Tl2Li3I5 (C2/m) / GGA-PBEsol / formation energy from the elements -1.11 eV/atom
ZrMoS4 (Pmmn) / optB88-vdW / formation energy from the elements -1.38 eV/atom
AlMgBF8 (Cm, No. 8) / PBEsol+D3(BJ) / formation energy from the elements -3.21 eV/atom
SnCdPb2Te4 (P4mm, No. 99) / vdW-DF3-opt2 / formation energy from the elements -0.33 eV/atom
Mo2LaGe2C (P4/mmm, No. 123) / GGA-PBEsol / formation energy from the elements -0.48 eV/atom
Au2PtY (I4/mmm, No. 139) / BEEF-vdW / formation energy from the elements -0.77 eV/atom
Mg2Ba2SiGe (Pmc2_1, No. 26) / r²SCAN / formation energy from the elements -0.51 eV/atom
Ga4In2AsP3Sb2 (C2, No. 5) / HSE06 / formation energy from the elements -0.31 eV/atom
WSiO4 (I41md) / HSE06 / formation energy from the elements -2.12 eV/atom
Cd3Au2Zn (P4/mmm) / BLYP (remark: doubtful: it relaxed to a cell whose proportions differ from the given one's by over 8%) / formation energy from the elements -0.12 eV/atom
IrTi5 (Cmmm, No. 65) / r²SCAN+rVV10 / formation energy from the elements -0.38 eV/atom
CaAsPN4 (Cc, No. 9) / PET-OMat-S (machine-learned potential) / formation energy from the elements -0.44 eV/atom